Calculated properties

* zinc-blende GaAs (F-43m), As on Ga's site, charge +1, spin 1/2, about Td symmetry: PBEsol on HSE06 geometries N↑ − N↓ summed over all As atoms 0.82 electrons, N↑ − N↓ summed over all Ga atoms 0.18 electrons